Computed values

Q: What does HISS give for a (100)-oriented MgZr3N4 surface in I4/mmm (t_film = 11.3 Å)?
A: The average DOS within approximately ±0.2 eV of the Fermi level is 0.215 states/eV per atom.

Task: estimate the r²SCAN+D3(BJ) result for the Mg_Sn⁰ defect (site 3 of 4) in a sheet of MgSn4ZnO6 (36-atom simulation cell, with respect to the elemental phases).
Answer: ΔEf -2.28 eV

Task: estimate the LDA result for a (010)-oriented film of CaMg2Cu2 (around 9 Å in thickness, indices relative to the ordered structure's axes, outermost Mg exchanged for Cd).
Answer: work function Φ 3.57 eV

Task: estimate the PBEsol result for a (11-20)-oriented SrCa8Pd6 surface in R-3 (t_film = 8.6 Å).
Answer: work function Φ 3.00 eV